Calculated properties

(001) KTi2H2F11 surface (P-1), F-terminated, with K beneath, from the bulk band edges / HSE06 / ionization potential (IP) 11.07 eV
(210) TiGeVO6 surface (P42nm), terminated by 3 O, with 3 O, TiGeV and 3 O beneath, from the bulk band edges / r²SCAN+U / ionization potential (IP) 7.22 eV
(20-1) Ag2In2SeS3 surface (C2), S-terminated, with In beneath, from the bulk band edges / r²SCAN+rVV10 / ionization potential (IP) 5.90 eV
PbZr3O8 (I-42m), (114) surface, ending in half a plane of O over 2 O (out of 3 O) and PbZr, from the bulk band edges / r2SCAN / ionization potential (IP) 7.89 eV
(010) MgCdTe2 surface (Pmn21), CdTe-terminated, with CdTe beneath, from the bulk band edges / HSE06 / ionization potential (IP) 5.99 eV
Cs3HgBr5 (Pnma), (010) surface, ending in Cs over Br, from the bulk band edges / r²SCAN+rVV10 / ionization potential (IP) 4.96 eV
(112) LiGdCl4 surface (I41/a), Cl-terminated, with 2 Cl beneath, from the bulk band edges / HSE06 / ionization potential (IP) 8.69 eV
(100) La3Ni2O7 surface (Cmcm), O-terminated, with La beneath, from the bulk band edges / r2SCAN / ionization potential (IP) 3.11 eV
(110) Mg(BF4)F surface (C2/c), terminated by a half-occupied layer of F, with B, a half-occupied layer of F and 2 F beneath, from the bulk band edges / r2SCAN / ionization potential (IP) 10.95 eV
(110) SrSiN2 surface (P21/c), N-terminated, with Si, N and Sr beneath, from the bulk band edges / r2SCAN / ionization potential (IP) 4.36 eV
(100) RuSbTe surface (P21), SbTe-terminated, with 2 Ru beneath, from the bulk band edges / HSE06 / ionization potential (IP) 5.22 eV
(110) RhSbS surface (P213), S-terminated, with Rh beneath, from the bulk band edges / HSE06 / ionization potential (IP) 5.50 eV
(101) Sr2Ti2As2OF2 surface (I4/mmm), As-terminated, with Ti beneath, from the bulk band edges / r2SCAN / ionization potential (IP) 4.64 eV
Ba2LaFe3O9 (P-3m1), (10-11) surface, ending in FeO2 over LaO, FeO2 and BaO, from the bulk band edges / r2SCAN / ionization potential (IP) 4.83 eV
(110) Zn2SnGeN4 surface (I-4), N-terminated, with ZnSn beneath, from the bulk band edges / r2SCAN / ionization potential (IP) 5.75 eV
(001) CoSn2O5 surface (Cmcm), CoO-terminated, with O beneath, from the bulk band edges / HSE06 / ionization potential (IP) 5.82 eV